Compound & Case & Method & Remark & Result \\
\hline
hydroxylated rutile SnO2(110), with 4.7 terminal OH and 4.7 bridging OH per nm² & reaction O-H* + Ru(tmm)(CO)3 → O-Ru(CO)3(tmm·H)* (Ru(tmm)(CO)3 = tricarbonyl(trimethylenemethane)ruthenium), 1.29 nm² cell & r2SCAN+rVV10 & other bonds change too; sensitive to the slab's thickness & d_H-C (new bond, product state) 1.09 Å; d_Ru-O (new bond, product state) 2.21 Å \\
amorphous WO₃ with 4.1 OH/nm² (model of the native oxide on W) & reaction O-H* + Ru(chd)(CO)3 → O-Ru(CO)3(chd·H)* (Ru(chd)(CO)3 = tricarbonyl(1,3-cyclohexadiene)ruthenium), cell footprint 1.46 nm² & r2SCAN+rVV10 & one patch of a glass that a learned potential made & d_H-C (new bond, product state) 1.09 Å; d_Ru-O (new bond, product state) 2.10 Å \\
Si(100)-(2×1) with one Si–OH and one Si–H per dimer and all Si–OH sites along the same edge of the row & reaction Si-H* + Ru(dmbd)(CO)3 → Si-Ru(CO)3(dmbd·H)* (Ru(dmbd)(CO)3 = tricarbonyl(2,3-dimethylbutadiene)ruthenium), cell footprint 1.18 nm² & r2SCAN+rVV10 & - & d_H-C (new bond, product state) 1.14 Å; d_Ru-Si (new bond, product state) 2.55 Å \\
wz-CoO(0001) with 5.7 bridging OH nm⁻², as a model of the native oxide on cobalt & reaction O-H* + Ru(cymene)(chd) → O-Ru(cymene)(chd·H)* (Ru(cymene)(chd) = (1,3-cyclohexadiene)(p-cymene)ruthenium), cell footprint 1.40 nm² & r2SCAN+rVV10 & - & d_H-C (new bond, product state) 1.10 Å; d_Ru-O (new bond, product state) 2.12 Å \\